## zinc-blende GaAs (space group F-43m), Si on Ga's site next to a vacancy of Ga, charge -1, spin 1/2, about C1 symmetry, nucleus: As with 3 Ga at 2.45 Å, with the most spin
HSE06 hybrid DFT results
remark: rough, as it's sensitive to the k-mesh
⁷⁵As nuclear quadrupole coupling constant: 87.6 MHz
electric field gradient asymmetry parameter: 0.14